We ran r²SCAN molecular dynamics on the recoil ejection of O from the surface of clean monoclinic ZrO$_{2}$($\bar{1}$11) surface (outermost O atom with 2 O-Zr bonds to the surface, 10.6 eV recoil along the outward surface normal, 1.33 nm² cell, 0 K, single trajectory) and found that its kinetic energy of O along the surface normal at t = 4.9 fs is 8.85 eV, its kinetic energy of O along the surface normal at t = 10.56 fs is 5.87 eV, its kinetic energy of O along the surface normal at t = 16.35 fs is 3.91 eV, its kinetic energy of O along the surface normal at t = 24.68 fs is 2.82 eV, its kinetic energy of O along the surface normal at t = 34.19 fs is 2.11 eV and its kinetic energy of O along the surface normal at t = 44.9 fs is 1.62 eV.
We ran r²SCAN molecular dynamics on the recoil ejection of O from the surface of initially bare TiN(100), then modified (N replaced by 2 O: 8.4 per nm²) (outermost O atom with 2 O-Ti bonds to the surface, 11.01 eV recoil along the outward surface normal, 0.71 nm² cell, 0 K, single trajectory) and found that its kinetic energy of O along the surface normal at t = 57.23 fs is 1.06 eV.
When the recoil ejection of O from the surface of bare MgO(100) (kick along the outward normal to the O atom, which has 5 O-Mg bonds to the surface and is outermost, 1.41 nm² cell at 0 K, one trajectory after a recoil of 11.16 eV) is calculated with r²SCAN molecular dynamics, the kinetic energy of O along the surface normal at t = 49.08 fs is 1.51 eV and the kinetic energy of O along the surface normal at t = 60.08 fs is 1.23 eV.
We ran r²SCAN molecular dynamics on the recoil ejection of O from the surface of rearranged form of bare monoclinic HfO2(001) (outermost O atom with 2 O-Hf bonds to the surface, 10.43 eV recoil along the outward surface normal, 1.06 nm² cell, 0 K, single trajectory) and found that its kinetic energy of O along the surface normal at t = 68.89 fs is 0.69 eV.
When the recoil ejection of O from the surface of bare anatase TiO2(101) (10.32 eV O recoil perpendicular to and away from the surface, site 0.64 Å below the outermost atom, 3 O–Ti surface bonds, cell area 1.16 nm², 0 K, one run) is calculated with r²SCAN molecular dynamics, the kinetic energy of O along the surface normal at t = 59.15 fs is 0.93 eV.
We ran r²SCAN molecular dynamics on the recoil ejection of O from the surface of α-quartz SiO2(0001) with 9.7 geminal silanols per nm² (12.93 eV O recoil perpendicular to and away from the surface, site 1.51 Å below the outermost atom, 2 O–Si surface bonds, cell area 1.44 nm², 0 K, one run) and found that its kinetic energy of O along the surface normal at t = 58.15 fs is 0.72 eV, its kinetic energy of O along the surface normal at t = 74.65 fs is 0.65 eV and its kinetic energy of O along the surface normal at t = 92.65 fs is 0.65 eV.
When the recoil ejection of O from the surface of bare wurtzite ZnO(10-10) (outermost O atom with 3 O-Zn bonds to the surface, 7.07 eV recoil along the outward surface normal, 1.34 nm² cell, 0 K, single trajectory) is calculated with r²SCAN molecular dynamics, the kinetic energy of O along the surface normal at t = 82.11 fs is 0.40 eV.
When the recoil ejection of O from the surface of rearranged form of bare β-Ga2O3(010) (outermost O atom with 2 O-Ga bonds to the surface, 8.276 eV recoil along the outward surface normal, 1.37 nm² cell, 0 K, single trajectory) is calculated with r²SCAN molecular dynamics, the kinetic energy of O along the surface normal at t = 5.54 fs is 6.92 eV, the kinetic energy of O along the surface normal at t = 11.92 fs is 4.51 eV, the kinetic energy of O along the surface normal at t = 19.72 fs is 2.89 eV, the kinetic energy of O along the surface normal at t = 28.7 fs is 1.97 eV, the kinetic energy of O along the surface normal at t = 40.56 fs is 1.18 eV and the kinetic energy of O along the surface normal at t = 53.91 fs is 0.72 eV.